DFT results

| crystal | space group | theory | result |
|---|---|---|---|
| Sr<sub>3</sub>NiGe<sub>2</sub>O<sub>8</sub> | P-3m1, #164 | r²SCAN+U | avg. spin mag. moment per Ni (own + induced) 2 μ_B |
| ZrVO4 | C2/m | r²SCAN+U | avg. spin mag. moment per V (own + induced) 1 μ_B |
| ScFeP | P-62m | r2SCAN meta-GGA | avg. spin mag. moment per Fe (own + induced) 1.39 μ_B |
| CuNiS<sub>4</sub> | C2/c, #15 | r2SCAN meta-GGA | avg. spin mag. moment per Ni (own + induced) 0.77 μ_B |
| Rb<sub>2</sub>VI<sub>5</sub>Br | Fmm2, #42 | r2SCAN meta-GGA | avg. spin mag. moment per V (own + induced) 1.05 μ_B |
| LaVF<sub>6</sub> | Fm-3m, #225 | r²SCAN+U | avg. spin mag. moment per V (own + induced) 2 μ_B |
| BaSm<sub>2</sub>FeS<sub>5</sub> | I4/mcm, #140 | r2SCAN meta-GGA | avg. spin mag. moment per Fe (own + induced) 4 μ_B |
| KTlFe<sub>2</sub>Cl<sub>8</sub> | C2/m, #12 | r²SCAN+U+rVV10 | avg. spin mag. moment per Fe (own + induced) 5 μ_B |